Heusler MnCo2Sn, +3% uniaxial strain parallel to [110] / HSE06 / computed Eg: 0.00 eV
RbCrSe2 (C2/c, #15) / SevenNet-0 (machine-learned potential) / Debye temperature from elastic constants: 108.4 K
C8H6Br2N2 (Pca21) / r2SCAN+rVV10 / electron effective mass m*: 1.68 m_e
NpNi2Sn2 (I4/mmm, #139) / PBEsol / ρ: 10.30 g/cm³ / average nearest-neighbour interatomic distance: 2.637 Å / cell parameter a: 4.280 Å / length of lattice vector c: 10.42 Å / average nearest-neighbor distance at the 5-coordinate Sn site: 2.525 Å
NaSnAs (P63mc) / PET-MAD-S 1.6 (machine-learned potential) / bulk modulus B: 33 GPa
BAlN2 (Pca21, #29), (001) biaxial strain, ε = +3% / HSE06@PBE / computed Eg: 5.49 eV
BaGe3Te4 (Pm) / r2SCAN-L / formation energy per atom: -0.51 eV per atom
Zr4Ti2BSb2 (Amm2, #38), (100) biaxial strain, ε = -1% / PBEsol+DMFT / largest lasting magnetic moment of any d shell in the paramagnetic regime: 0.077 μB / max. d-shell μ_inst: 1.617 μB / mass enhancement m*/m: 1.069
WIr3 (Pm-3m) / r2SCAN / ρ: 21.79 g/cm³ / average nearest-neighbour interatomic distance: 2.736 Å / cell parameter a: 3.870 Å / average nearest-neighbor distance at the 12-coordinate Ir site: 2.736 Å
Co3Fe3Cu2 (Cmmm) / PET-OMat-S (machine-learned potential) / cell volume per atom: 11.4 Å³ per atom
Hg3Cd2S5 (R-3m, #166) / PET-OMat-S (machine-learned potential) / cell volume per atom: 21.4 Å³ per atom
NbPd2 (Immm), at 6 GPa / HSE12s / density of states N(E) averaged over approximately EF ± 0.2 eV: 0.474 states/eV per atom / avg. Fermi velocity vF: 6.858 10⁵ m/s
GaBr2I (P63/mmc) / PBEsol (remark: doubtful: it relaxed to a cell whose proportions differ from the given one's by over 8%) / mh* (harmonic average over directions): 1.022 m_e / stiffness matrix element C11: 10.38 GPa / stiffness matrix element C12: 7.93 GPa / stiffness matrix element C13: 19.72 GPa / stiffness matrix element C33: 54.49 GPa
SrRh6Sn3As (P-6m2, #187), applied [11-20]–[1-100] shear of +6.75% / PET-OMAD-S (machine-learned potential) / ΔE vs. the undeformed cell: 14.17 meV atom⁻¹ / τ: 3.780 GPa
In4AlAs3Sb2 (Imm2, #44) / MACE-MPA-0 (machine-learned potential) / bulk modulus B: 49 GPa
CeAuOS (Cmme, #67), applied [010]–[001] shear of +5.4% / PBEsol / spin polarization P close to the Fermi level: 76.73 % / largest single-site spin moment (m_max): 0.704 μB / ΔE vs. the undeformed cell: 2.020 meV atom⁻¹ / τ: 0.637 GPa
CH7F5N6O2S (P-1, #2), at 3 GPa / rVV10 / electron effective mass m*: 3.45 m_e
IrF4 (iridium(IV) fluoride) (Fdd2, #43), (100) biaxial strain, ε = -0.5% / HSE06 / computed Eg: 1.76 eV
Ru2Co5Ni (I4/mmm, #139) / PET-OMat-S (machine-learned potential) / lowest optical-branch frequency at the BZ center (negative for an imaginary mode): 86.15 cm-1
Sc2CoAl4Ge2 (I4/mmm, #139), (100) biaxial strain, ε = -2.4% / r2SCAN+SOC / computed Eg: 0.00 eV
CaInAlSe4 (I-4, #82), (100) plane strained biaxially by +2%, remaining dimensions unchanged / r2SCAN / computed Eg: 2.72 eV
CaPtO3 (Cmcm), +2.25% shear strain between [100] and [010] / PBEsol / ΔE vs. the undeformed cell: 1.544 meV atom⁻¹ / τ: 1.935 GPa
Ti3Se (Cmcm, #63) / HISS / cell volume per atom: 15.9 Å³ per atom
MoCr2AlC2 (P63/mmc, #194) / PBEsol / stiffness matrix element C13: 128.3 GPa / stiffness matrix element C33: 366.4 GPa / stiffness matrix element C44: 108.4 GPa / largest single-site spin moment (m_max): 0.669 μB / polycrystalline Poisson's ratio ν (Hill average): 0.252 / longitudinal wave velocity of the polycrystalline aggregate: 7.526 km/s
Cu4Zn3 (Immm) / HSE06 / formation energy per atom: -0.10 eV per atom
MoRu6Co3 (P3m1, #156), (10-10) biaxial strain, ε = +1% / HSE06 / net magnetic moment μ: 0.68 μB/atom
AuGaS2 (I-42d) / vdW-DF3-opt2 / cell volume per atom: 21.3 Å³ per atom
TaGeNi12Ga2 (I4/mmm, #139) / r2SCAN / cell parameter a: 5.068 Å / length of lattice vector c: 14.08 Å / ρ: 10.08 g/cm³ / average nearest-neighbour interatomic distance: 2.486 Å / distance from gallium to the closest atom in its first coordination shell: 2.470 Å / largest Ga–ligand distance in the first coordination shell: 2.543 Å
Zn2SSe (I41/amd, #141) / r2SCAN / ρ: 5.733 g/cm³ / average nearest-neighbour interatomic distance: 2.521 Å / cell parameter a: 5.195 Å / length of lattice vector c: 10.38 Å / average nearest-neighbor distance at the 6-coordinate Zn site: 2.598 Å
M-carbon (C) / HSE06 / computed Eg^dir: 5.836 eV [experimental value: C (diamond, Fd-3m): smallest direct gap 7.3 eV]
Cd3ZnTe2Se2 (Cm, #8), P1 chemical order, 50% hetero-pairs / PET-OMAD-S (machine-learned potential) / Hill-averaged shear modulus GH: 16.24 GPa / aggregate Young's modulus Y (VRH): 43.68 GPa / highest Gamma-point phonon wavenumber of the calculated cell: 203.0 cm-1 / ΔE vs. C2 order: 1.634 meV atom⁻¹ / polycrystalline Poisson's ratio ν (Hill average): 0.345 / longitudinal wave velocity of the polycrystalline aggregate: 3.454 km/s
Li3TaSe4 (I-42m, #121) / PBEsol / stiffness matrix element C13: 21.85 GPa / stiffness matrix element C33: 34.18 GPa / stiffness matrix element C44: 8.07 GPa / polycrystalline Poisson's ratio ν (Hill average): 0.368 / longitudinal wave velocity of the polycrystalline aggregate: 2.887 km/s / isotropic aggregate VS: 1.321 km/s